First-principles data

formula & symmetry & case & theory & remark & result \\
\hline
chlorinated rutile TiO2(110), with 2.6 terminal Cl and 2.6 bridging Cl per nm² & - & recoil ejection of O from the surface, PKA: O with 2 O–Ti bonds to the surface, depth from topmost atom: 1.26 Å, direction: outward normal, cell: 1.15 nm², temperature: 0 K & r2SCAN & - & pre-kick mean O-Ti bond length to the surface 1.81 Å; atoms-in-molecules (AIM) charge on the kicked O before the impulse -0.95 e; avg. Bader charge (bonded Ti neighbors, pre-kick) 2.24 e \\
rutile germania & - & $\mathrm{Cu_{Ge}}$ defect, charge +1, spin 2, about C2v symmetry, nucleus: Cu with 6 O at 1.90 to 1.98 Å, part of the defect and with the most spin & HSE06 & transition-metal guests' couplings missed their lab check; the orbital term is left out, and may be large & anisotropic part (A∥ − A$_{iso}$)/2 of the ⁶³Cu hyperfine interaction -8.33 MHz \\
gaseous Rh(hfac) & - & name: (hexafluoroacetylacetonato)rhodium & binary-encounter-Bethe (BEB) theory on G0W0 levels//ωB97X-D3(BJ) & not checked against measurements; a ground state's spin is unsure & peak electron-impact TICS 25.0 Å²; electron ionization (EI) cross-section peak energy 99 eV \\
amorphous SiO2 with 4.1 F per nm² & - & etch step (*O)SiF3 + NF3(g) → *ONF2 + SiF4(g) (NF3 breaking the last Si-O back bond; once the site has reacted with 1 HF), at the Si that starts bonded to F at 1.56, F at 1.57, F at 1.57 and O at 1.61 Å, whose 1.61 Å bond breaks, 1.45 nm² cell & r2SCAN+rVV10 & not checked against measurements; one patch of a glass that a learned potential made; one site of one small amorphous model; the surface is metastable, as it has a lower form & E$_{ads}$ of the reactant (negative if bound) -0.21 eV; energy of reaction for infinitely separated reactants and products -0.16 eV; energy of reaction for the most favourable site examined, with reactants and products at infinite separation -0.34 eV; energy change on forming the adsorbed products from the separated reactants -0.53 eV \\
β-gallium(III) oxide & No. 12 & $\mathrm{Se_{O}}$ defect, charge +3, spin 1/2, on the O site with 3 Ga at a mean 1.91 Å, about C1 symmetry, nucleus: Ga with 4 O at 1.81 to 1.89 Å, 3.1 Å from the atom with the most spin & PBEsol on HSE06 geometries & this charge is never the stable one & atomic spin population (Voronoi partitioning) 0.000 electrons \\
amorphous In-Zn oxide (In:Zn = 1:1) & - & Zn atom (with a share of the trapped electrons; neighbours O at 1.93, 2.03 and 2.15 Å; nearest metal In at 2.60 Å; 1.76 Å from the defect) at an O vacancy (charge 0; the missing O was bonded to 1 In and 2 Zn; nearest metals In at 1.2 Å, Zn at 1.8 Å, Zn at 1.8 Å, In at 3.4 Å and Zn at 3.5 Å) & LAK ΔSCF on r2SCAN geometries & not checked against measurements; a learned potential made the glass & Zn 2p XPS binding energy shift vs. the mean over Zn atoms in the defect-free film 0.25 eV \\
W adatom (single) on W(110), top layer W_3Au in composition & - & - & r2SCAN+rVV10 & the added element's arrangement is assumed & shortest distance to an W atom at the most stable adsorption site 2.43 Å; height above the topmost atom of the clean surface at the most stable adsorption site 1.43 Å; net Bader charge at the lowest-energy adsorption site -0.02 e; adatom local spin magnetic moment, magnitude, by Hirshfeld analysis at the energetically most favorable site 0.00 μ_B \\
reaction ZrCp2Cl2* + AlH3* → ZrCp2Cl* + AlH3Cl* on Al-terminated D023-ZrAl3(110) & - & - & rev-vdW-DF2 & this method missed its lab check & E$_{TS}$ − E$_{IS}$, with the reactants adsorbed separately as the initial state 0.56 eV \\
silicon (100)-(2×1) surface with one OH group and one hydrogen atom per dimer and the groups lined up on one side of the row & - & band of the Si-O stretch of OH bonded to Si (one mode per cell) at the reacting site after the step O-H* + O-MoO2Cl* → (O)2MoO2* + HCl (earlier: MoO2Cl2 binds at O-H and loses Cl as HCl), slab model with a cell area of 1.2 nm² & r2SCAN+rVV10 & not checked against measurements; the product may have lower forms & IR intensity per cell with the field normal to the surface 34 km/mol \\
Cl-covered ZrN(100) at a coverage of 19.1 Cl atoms/nm², starting from the clean surface & - & reaction 1/2 Cl2(g) → Cl(surface), in-plane supercell area: 0.84 nm2 & r2SCAN+rVV10 & not checked against measurements; a rebuilt layer, which a real surface needn't reach; its electronic state is in doubt; the slab may be too thin & mean energy of reaction for building up this coverage from zero -2.50 eV; mean reaction energy between 14.3 nm⁻² and this coverage -2.60 eV \\
trimolybdenum silicide (Mo$_3$Si) & No. 223 & vacancy-assisted vanadium migration, substitutional on the Mo site, paired with V_Mo & r2SCAN & not checked against measurements; activation energies built on it missed their lab check & 3D migration barrier 3.03 eV; highest transition-state energy among the impurity hops, referenced to the ground-state impurity–vacancy complex 3.03 eV \\
amorphous In-Ga-Zn-O (In:Ga:Zn = 1:4:1) & - & 48 Ga atoms, quenched sample no. 7, free of defects & LAK on r2SCAN geometries & such values missed their lab check; a learned potential made the glass & overall mean magnitude of the ⁷¹Ga NMR quadrupolar coupling C_Q 17.4 MHz; ⁷¹Ga QCC C_Q (mean magnitude over the 27 atoms with oxygen coordination number 4) 18.3 MHz; ⁷¹Ga QCC C_Q (mean magnitude over the 18 atoms with oxygen coordination number 5) 16.8 MHz; ⁷¹Ga QCC C_Q (mean magnitude over the 3 atoms with oxygen coordination number 6) 13.2 MHz \\
the reaction RuHF4* + H* → RuF4* + H2* on Al/Ru-terminated RuAl(110) & - & - & RPBE//rev-vdW-DF2 & this method puts whole depositions too far uphill & reaction energy with each species adsorbed separately -0.07 eV \\
the reaction Si2H6* → SiH3SiH2* + H* on Si-terminated PtSi(011) (axes b < a < c) precovered with 15.8 Si per nm² & - & 1.58 nm² cell & r2SCAN+rVV10//rev-vdW-DF2 & the same calculation in rev-vdW-DF2 missed its lab check on clean surfaces' barriers; the surface itself rearranges; the layer rearranges into a lower form than its reference; an adsorbed state may be short-lived; the search may have missed a lower arrangement of the layer & E$_{TS}$ − E(separately adsorbed products) 1.95 eV \\
Si–O bond cleavage in SiF$_3$-OSi(OH)F$_2$ (a cluster model of SiO$_2$) by HF together with H$_3$O⁺ in aqueous solution & - & 3 extra explicit H2O, [preassociated etchant] = 1 M, associative mechanism & LC-ωPBE-D3(BJ)/SMD//B3LYP-D4 & this method missed its lab check & TS4 Gibbs energy ΔG referenced to the separate reactants at 25 °C (Si–O bond rupture) 38.7 kJ mol⁻¹; G$_{rel}$ of the product complex (25 °C, reference: infinitely separated reactants) 32.9 kJ mol⁻¹ \\
Zr(NEtMe)4 adsorbed on bare C54-TiSi2(001) & - & undissociated, 0.64 molecules/nm² & optB88-vdW & the thin slab distorts; the surface is metastable, as it has a lower form & shortest N-Ti bond length between adsorbate and surface 2.12 Å \\